Simulation summary

CaFeSi2O6 (C2/c), spins ferromagnetic / r2SCAN meta-GGA / mean nearest-neighbour distance: 1.735 Å
tetragonal HfPdAg (I4mm, tetragonal), +1% uniaxial strain along [110], other dimensions held / r2SCAN meta-GGA / mean nearest-neighbour distance: 2.805 Å / shortest Pd–neighbor distance in the first coordination shell: 2.788 Å / longest Pd–neighbour distance in the first coordination sphere: 3.040 Å
orthorhombic AgScInAl (Pmmm, orthorhombic), on the lattice of MgScInAl / r2SCAN meta-GGA / mean nearest-neighbour distance: 3.036 Å / mean distance between the silver site and the 12 closest atoms: 3.055 Å
Cd4HgZnS6 (P3m1), on the lattice of Cd4HgZnSe6 / DFT (PBEsol) / mean nearest-neighbour distance: 2.577 Å / mean distance between the sulfur site and the 4 closest atoms: 2.606 Å
V4ZnC2As (P-6m2), +1.5% uniaxial strain along [11-20], other dimensions held / r2SCAN meta-GGA / mean nearest-neighbour distance: 2.177 Å / shortest Zn–neighbor distance in the first coordination shell: 2.753 Å / longest Zn–neighbour distance in the first coordination sphere: 3.057 Å
tetragonal ZnLuAlSe4 (I-4, tetragonal) / DFT (PBEsol) / mean nearest-neighbour distance: 2.443 Å / mean distance between the selenium site and the 3 closest atoms: 2.508 Å
rhombohedral Ti2Ta5 (R-3m, rhombohedral), on the lattice of Ti2Mo5 / r2SCAN meta-GGA / mean nearest-neighbour distance: 2.704 Å / mean radius of the first coordination shell around the tantalum site: 2.863 Å
tetragonal B2CSe (I-42d, tetragonal), on the lattice of B2CS / HSE06 hybrid DFT / mean nearest-neighbour distance: 1.705 Å / mean distance between the selenium site and the 4 closest atoms: 1.997 Å
orthorhombic Co6Sn5Al (Cmmm, orthorhombic), +3.6% biaxial strain in the (010) plane, other dimensions held / r2SCAN meta-GGA / mean nearest-neighbour distance: 2.658 Å / shortest Co–neighbor distance in the first coordination shell: 2.635 Å / longest Co–neighbour distance in the first coordination sphere: 3.318 Å
CoAgAl5 (R3m), on the lattice of CoCuAl5 / r2SCAN meta-GGA / mean nearest-neighbour distance: 2.584 Å / mean distance between the silver site and the 12 closest atoms: 2.760 Å
trigonal In3Al3P5Sb (P3m1, trigonal), +3% biaxial strain in the (10-10) plane, other dimensions held / r2SCAN meta-GGA / mean nearest-neighbour distance: 2.510 Å / shortest Al–neighbor distance in the first coordination shell: 2.408 Å / longest Al–neighbour distance in the first coordination sphere: 2.724 Å
trigonal SnMo3S7Te (P3m1, trigonal), +4.5% shear strain between [1-100] and [0001] / r2SCAN+D3(BJ) / mean nearest-neighbour distance: 2.455 Å / shortest S–neighbor distance in the first coordination shell: 2.414 Å / longest S–neighbour distance in the first coordination sphere: 2.658 Å
monoclinic LiFeBr2I2 (C2, monoclinic), +1.5% biaxial strain in the (001) plane, other dimensions held / HSE06 hybrid DFT / mean nearest-neighbour distance: 2.458 Å / shortest I–neighbor distance in the first coordination shell: 2.553 Å / longest I–neighbour distance in the first coordination sphere: 2.826 Å
V2ReS4Se2 (P3m1), on the lattice of Ta2ReS4Se2 / rVV10 / mean nearest-neighbour distance: 2.471 Å / mean distance between the vanadium site and the 6 closest atoms: 2.434 Å
Ruddlesden-Popper Sr2TiO4 (I4/mmm), +3% shear strain between [110] and [001] / HSE06 hybrid DFT / mean nearest-neighbour distance: 2.107 Å / shortest Ti–neighbor distance in the first coordination shell: 1.942 Å / longest Ti–neighbour distance in the first coordination sphere: 1.975 Å
Sn4SSe3 (C2/m), -2.4% uniaxial strain along [001], other dimensions held / r2SCAN meta-GGA / mean nearest-neighbour distance: 2.918 Å / shortest Sn–neighbor distance in the first coordination shell: 2.891 Å / longest Sn–neighbour distance in the first coordination sphere: 2.994 Å